1. polar orthorhombic hafnium oxide (space group Pca2_1), H_{i}–La_{Hf} complex, charge +1, spin 1/2, about C1 symmetry, nucleus: Hf with 7 O at 2.02 to 2.24 Å, 2.11 Å from the atom with the most spin: DD-PBE0 on HSE06 geometries (remark: a lower, rearranged state exists; the electron may be partly the host's own; the isotropic part lacks core polarization) isotropic ¹⁷⁷Hf hyperfine coupling a -24.1 MHz, axial ¹⁷⁷Hf hyperfine coupling b (A∥ = a + 2b) -0.91 MHz